Calculated properties

Calculations on the (100) surface of YAuO in P4/nmm (7.6 Å film) with HISS+SOC yield a theoretical VBM–CBM gap of 0.75 eV.